DFT results

Q: What does HSE06 give for BaSrCa2Te8 (P422)?
A: The theoretical band gap is 0.86 eV.

Q: What does MACE-MPA-0 (machine-learned potential) give for In4Co6SnAu (P3m1)?
A: The energy of formation is 0.20 eV/atom.

Task: estimate the HISS result for MnNa2S2 (Ibam) (remark: not the ground state).
Answer: mean electron mass 0.28 m_e

Task: estimate the SevenNet-l3i5 (machine-learned potential) result for Ni2MoW (P4/mmm).
Answer: shear modulus (Hill average) 67.24 GPa, Young's modulus (Hill average) 185.5 GPa, elastic constant C11 383.9 GPa, elastic constant C12 257.3 GPa, elastic constant C13 205.4 GPa and elastic constant C33 272.8 GPa

Task: estimate the r²SCAN result for Pt4Pd (C2/m).
Answer: volume 15.2 Å³/atom

Task: estimate the r²SCAN+rVV10 result for Pt3NiO8 (P-3m1) (under biaxial strain of +1.5% in the (0001) plane).
Answer: hole mass (harmonic mean over directions) 2.465 m_e, energy relative to the unstrained cell 6.453 meV/atom and mean in-plane stress, positive in tension 6.367 GPa

Q: What does PBEsol give for YCuS2 (P-4m2)?
A: The mean electron mass is 0.29 m_e.

Q: What does r²SCAN-L give for Al3Ru2 (I4/mmm) (+0.75% uniaxial deformation along [100])?
A: The energy relative to the unstrained cell is 0.709 meV/atom and the uniaxial stress, positive in tension is 1.974 GPa.